Computed values

Compound  Symmetry  System  Method  Remark  Debye temperature (elastic) [K]
InAlPSb  Pmm2  -  PET-MAD-S 1.6 (machine-learned potential)  -  275.3
LaSc<sub>2</sub>AlN<sub>4</sub>  P2/m, #10  lattice fixed to that of YSc<sub>2</sub>AlN<sub>4</sub>  r2SCAN  -  659.1
IrCoAl<sub>2</sub>  P4/mmm, #123  -  LDA  -  504.6
MnFe<sub>2</sub>Sn  P4/mmm, #123  -  SevenNet-l3i5 (machine-learned potential)  doubtful: it relaxed to a cell whose proportions differ from the given one's by over 8%  296.7
Ga4P3Sb  Amm2  -  SevenNet-l3i5 (machine-learned potential)  -  319.0
SnGe  Pmma, #51  -  SevenNet-l3i5 (machine-learned potential)  -  176.8
Sc<sub>2</sub>LuAlO<sub>6</sub>  R3, #146  -  PBE  -  562.2
Ga<sub>2</sub>MoO<sub>6</sub>  P4<sub>2</sub>/mnm, #136  -  PBE  -  595.7